the gas-phase abstraction Pt(CH3)2(cod) + OH → Pt(cyclo[CH2CH2CHCHCH2CHCHCH])(CH3)2 + H2O, cod: 1,5-cyclooctadiene by PW6B95-D3(BJ)//ωB97X-D3(BJ) (remark: the same calculation in ωB97M-V missed its lab check on activation energies) => 298 K activation enthalpy for the doublet channel measured from the separated-reactant asymptote -25.9 kJ mol⁻¹
gas-phase reaction In(NMe2)3 + NH3 → In(NH2)(NMe2)2 + HNMe2 by CCSD(T)//PBE0-D3(BJ) (remark: not checked against measurements; the saddle lies below the separated products; the reactants first form a complex; the barrier from the reactants' complex may be much higher) => single-step enthalpy of the transition state relative to separated reactants at 298 K -19.8 kJ mol⁻¹
gas-phase reaction SiMe(OMe)3 + H2O → Si(OH)(OMe)3 + CH4 by r2SCAN-D4//PBE0-D3(BJ) (remark: not checked against measurements; the barrier from the reactants' complex may be much higher) => single-step enthalpy of the transition state relative to separated reactants at 298 K 146.7 kJ mol⁻¹
gas-phase reaction SnCl3(NMe2) → SnHCl3 + MeN=CH2 by ωB97M(2)//PBE0-D3(BJ) (remark: not checked against measurements) => single-step barrier height in enthalpy at 298 K 250.6 kJ mol⁻¹